DFT results

LDA run on ordered Sb2Se0.5Te2.5 (space group C2/m), -0.5% uniaxial deformation along [100] finished: unit-cell edge length a = 19.62 Å, b-axis lattice constant = 4.215 Å, lattice constant c = 7.299 Å, ρ_calc = 6.675 g cm⁻³, nearest-neighbor distance averaged over all atoms = 2.992 Å, minimum first-shell distance around Te = 2.976 Å
MACE-MPA-0+D3(BJ) (machine-learned potential) run on AlSi2NbO8 (space group I-4m2) finished: lowest zone-centre optic mode frequency (negative when imaginary) = 53.70 cm-1
r2SCAN run on Co3Fe2O6 (space group Pnnm) finished: net spin moment = 0.00 μ_B/atom
LDA run on ordered Sn0.75Ge0.25Se (space group Cm) finished: E_form = -0.33 eV per atom